DFT results

Q: What does rev-vdW-DF2 on r2SCAN+rVV10 geometries give for one N2 molecule in fluorinated silicate glass (SiOF) containing 7 at.% F (Si36F8O68 cell) (at the minimum-energy site of one simulation cell, centre 3.06 Å from the closest atom of the guest-free glass, closest contact N···F = 3.04 Å) (remark: not checked against measurements; the glass is a bond-switching model)?
A: The solution energy (relative to the free gas, negative if bound) is -0.25 eV.

Task: estimate the r²SCAN result for Pt_Ti in Ti2N (P42/mnm) (remark: not checked against measurements).
Answer: heat of solution of platinum (references: bulk Pt and bulk Ti) 2.84 eV

Task: estimate the PBEsol on r2SCAN geometries result for Pd_Ti in TiN (Fm-3m) (rich conditions defined by equilibrium with the elemental solids or by vacancy formation energies falling to zero, other intermetallic or compound phases disregarded) (remark: not checked against measurements).
Answer: solution energy of Pd under Ti-rich conditions, relative to bulk Pd 5.26 eV and solution energy of Pd under N-rich conditions, relative to bulk Pd 2.72 eV

Q: What does DD-PBE0 on r2SCAN geometries give for a single Al atom inserted into an amorphous SiCN:H network with 21 at.% H (q = +2, EF = Eg/2 above the VBM, average of the lowest-energy sites of all cells) (remark: not checked against measurements; the glass is a bond-switching model; the guest binds to a flaw of the glass in some cells; charge or spin leaves the guest in some cells; the glass settled further in some cells)?
A: The incorporation energy relative to an isolated Al atom is -3.56 eV.